Calculated properties

With PET-MAD-S 1.6 (machine-learned potential), we obtain for Ca4BiTe2I in I4/mmm a bulk modulus of 36 GPa.

Calculations on Pd2GdSi in Pnma with DFT-r2SCAN yield a bulk modulus of 132 GPa.